First-principles data

## (101) surface of α-cristobalite SiO2 with 4.9 Q³ silanols/nm², band of the O-H stretch of weakly hydrogen-bonded OH bonded to Si (one mode per cell) at the reacting site after the step O-H* + SiMe3(NC4H8) → O-SiMe2(NC4H8)* + CH4, lateral cell size 1.6 nm²
rev-vdW-DF2 results
remark: such values missed their lab check in r2SCAN+rVV10; the product may have lower forms
harmonic wavenumber: 3559 cm^-1

## Mo(110) (clean), band of the symmetric Mo-C stretch of CH bonded to two C and Mo (mixed with the symmetric Mo-C stretch of CH bonded to two C and two Mo; one mode per cell) at the reacting site after the step C5H5* → C5H4* + H* (earlier: Cp is adsorbed alone), lateral cell size 1.1 nm²
rev-vdW-DF2 results
remark: such values missed their lab check in r2SCAN+rVV10; the product may have lower forms
harmonic wavenumber: 349 cm^-1

## wurtzite gallium nitride, Li_Ga-B_Ga complex, charge -1, C1 symmetry, local vibrational mode: the 2nd highest of 9
HSE06 at r2SCAN's lattice results
remark: may lie within the host's longitudinal optical band
harmonic wavenumber: 777 cm^-1

## Si(110) with adsorbed H covering the rest of the surface, band of the bend of SiH bonded to Ge and two Si (2 modes per cell) at the reacting site after the step B2H6(g) → BH3* + BH3(g) (at two bonded surface atoms (bare Ge and bare Ge)), lateral cell size 1.3 nm²
r2SCAN+rVV10 results
remark: the product may have lower forms
intensity-weighted band centre (harmonic): 633 cm^-1
harmonic frequency with H replaced by D: 473 cm^-1

## monoclinic hafnium oxide (space group P2_1/c, monoclinic), Cu_i-Si_Hf complex, charge +2, C1 symmetry, local vibrational mode: the only one, mainly a stretch of O-Si
r2SCAN results
remark: its lab check passed, but had no case like this; may lie within the host's longitudinal optical band
harmonic wavenumber: 860 cm^-1
ω_harm (defect ²⁸Si → ³⁰Si): 852 cm^-1
harmonic wavenumber after ¹⁶O → ¹⁸O isotopic substitution of one oxygen atom 1.66 Å from the defect's silicon: 831 cm^-1

## Ru(0001) (clean), band of the C-H stretch of CH3 bonded to N (the 2nd highest in wavenumber of 7 such; 2 modes per cell) at the reacting site after the step Ta(NMe2)5 → Ta(NMe2)4* + NMe2*, lateral cell size 1.0 nm²
rev-vdW-DF2 results
remark: such values missed their lab check in r2SCAN+rVV10; the product may have lower forms
intensity-weighted band centre (harmonic): 3033 cm^-1